At the HSE06 level, Ge(P) (site 1 of 3) in AlB4P3As2 [R3m, no. 160] (1/12 substitution) (remark: doubtful: it includes the strain energy of another functional's geometry) shows a substitutional energy of 1.8 eV.
According to PET-OMat-S (machine-learned potential), Zn substituting for Co in Fe2CoPd9 [P4/mmm] (1 in 4) has a substitutional energy of -1.5 eV.
According to rVV10, P(Sb) (site 2 of 3) in SbTe [P-3m1, no. 164] (1/24 substitution) has a substitutional energy of 0.8 eV.
According to PBEsol, Sn(Pt) in A15 Cr3Pt (1/8 substitution) has a substitutional energy of 0.9 eV.
At the SevenNet-0 (machine-learned potential) level, Nb(Hf) (site 3 of 3) in Hf5TiN6 [P-6m2, no. 187] (1/20 substitution) shows a substitutional energy of 1.4 eV.
According to PBEsol, Pt substituting for Ir (next to 6 Hf, 4 Ir and 2 Mg) in MgHf5Ir6 [C2/m] (1 in 12) has a substitutional energy of -0.1 eV.
According to HSE06, Li substituting for Mg in MgW2O6 [Pmn21] (1 in 4) has a substitutional energy of -0.5 eV.
At the r2SCAN-L level, Nb(W) (next to 3 Se and 3 Te) in TaW3Se6Te2 [P-6m2, no. 187] (1/9 substitution) (remark: doubtful: it includes the strain energy of another functional's geometry) shows a substitutional energy of -1.1 eV.
At the r2SCAN+D3(BJ) level, Na(Mo) in molybdenite (MoS2) [P63/mmc, no. 194] (1/18 substitution) shows a substitutional energy of 5.6 eV.
According to MACE-MPA-0 (machine-learned potential), Ga(Ge) (site 1 of 2) in Ag4CdGe2S7 [Cc, no. 9] (1/4 substitution) has a substitutional energy of -0.5 eV.
At the r2SCAN level, Cd substituting for In (site 4 of 5) in In5GaP2Sb4 [Pmm2] (1 in 10) shows a substitutional energy of 0.6 eV.
At the r2SCAN+SOC level, Pb(Pt) in Pt2Al3 [P-3m1, no. 164] (1/18 substitution) (remark: doubtful: it includes the strain energy of another functional's geometry) shows a substitutional energy of 4.7 eV.
At the MACE-MPA-0 (machine-learned potential) level, Ag(Mn) in orthorhombic MnAl6 (1/6 substitution) shows a substitutional energy of 2.0 eV.
At the r2SCAN+rVV10 level, Pd(Cr) in Cr3Si [Pm-3n, no. 223] (1/24 substitution) shows a substitutional energy of 1.5 eV.
At the HSE06 level, Cu(Ag) in Au5Ag [Cmmm, no. 65] (1/6 substitution) shows a substitutional energy of 0.0 eV.
According to PBEsol, As(S) (site 2 of 3) in ordered CdS0.75Te0.25 [R3m, no. 160] (1/12 substitution) has a substitutional energy of 1.9 eV.
At the rVV10 level, Co(Ti) in TiS3 [P21/m, no. 11] (1/8 substitution) shows a substitutional energy of 4.4 eV.
According to PET-OMat-S (machine-learned potential), Sb(Sn) in GeSi5C5Sn [Pm, no. 6] (1/4 substitution) has a substitutional energy of 1.1 eV.
At the MS0 level, As(Si) (next to 2 Ge and 2 Sn) in ordered Sn0.375Ge0.375Si0.25 [Pmm2, no. 25] (1/8 substitution) (remark: doubtful: it includes the strain energy of another functional's geometry) shows a substitutional energy of 0.0 eV.
At the BLYP+D3(BJ)-ATM level, Si(Ge) in Ge3P4 [P-43m, no. 215] (1/24 substitution) shows a substitutional energy of -0.4 eV.
According to HSE06, Sn(Ge) (4-fold site) in La2AgZn4Ge3 [C222, no. 21] (1/9 substitution) (remark: doubtful: it includes the strain energy of another functional's geometry) has a substitutional energy of -0.1 eV.
At the HSE06 level, Y(Zr) in Zr2Pd9Cu [P4/mmm, no. 123] (1/4 substitution) shows a substitutional energy of 0.1 eV.
At the r2SCAN level, Pb(Au) in delta-AuSn (1/16 substitution) shows a substitutional energy of 1.3 eV.
At the PBEsol level, K(Sr) in Sr2CaPt7Si2 [C2/m, no. 12] (1/6 substitution) shows a substitutional energy of 1.8 eV.
At the PBEsol level, Pt(As) in enargite Cu3AsS4 (1/4 substitution) shows a substitutional energy of 0.4 eV.
At the PBEsol level, Zn substituting for In (site 3 of 7) in In7N3P3As [Cm] (1 in 14) (remark: doubtful: it relaxed to a cell whose proportions differ from the given one's by over 8%) shows a substitutional energy of 0.1 eV.
At the PET-MAD-S 1.6 (machine-learned potential) level, P(Se) (site 1 of 5) in Nb2Mo2S3Se5 [Cm, no. 8] (1/15 substitution) (remark: doubtful: it includes the strain energy of another functional's geometry) shows a substitutional energy of 1.0 eV.
At the PBEsol level, Si(Ga) in Y2Ir3Ga [P63/mmc, no. 194] (1/6 substitution) shows a substitutional energy of -0.9 eV.
According to r2SCAN, Ni(Au) in LaAuBi2 [P4/nmm, no. 129] (1/8 substitution) has a substitutional energy of 0.8 eV.
At the r2SCAN level, Te(P) (site 3 of 8) in ordered In0.125Ga0.875P [R3m, no. 160] (1/24 substitution) shows a substitutional energy of 1.7 eV.
According to LDA, Sn substituting for As (site 6 of 6) in InGa3Al2As6 [P1] (1 in 12) (remark: doubtful: it includes the strain energy of another functional's geometry) has a substitutional energy of 2.0 eV.
At the r2SCAN level, Na substituting for Ca in Sr2CaAu [Cmcm] (1 in 6) shows a substitutional energy of 0.4 eV.